Q: What does DFT-r2SCAN give for the (010) surface of Zr3WRu2Si3 [Amm2] (17.8 Å film)?
A: The density of states within about 0.2 eV of the Fermi level is 0.494 states/eV per atom.

Task: estimate the DFT-PBE result for the (100) face of VCrPt4 [C2/m, no. 12] (16.8 Å slab) (remark: not the ground state).
Answer: density of states within about 0.2 eV of the Fermi level 0.933 states/eV per atom, spin polarisation near the Fermi level 19.63 % and largest spin moment on one atom 2.991 μB

Q: What does optB88-vdW give for the (110) surface of HfTiSi4 [F222] (6.3 Å film)?
A: The density of states within about 0.2 eV of the Fermi level is 0.517 states/eV per atom.

Task: estimate the DFT-PBE result for the (110) face of MoB4 [Immm, no. 71] (5.1 Å slab).
Answer: density of states within about 0.2 eV of the Fermi level 0.402 states/eV per atom